Formula  Space group  Method  Elastic constant C44 [GPa]  Poisson's ratio (Hill average)  Vickers hardness (empirical estimate) [GPa]  Longitudinal speed of sound in a polycrystal [km/s]  Transverse speed of sound in a polycrystal [km/s]  Elastic Debye temperature [K]
In4AlN2As3  R3m  PET-OMat-S (machine-learned potential)  22.33  0.325  3.945  4.293  2.188  258.6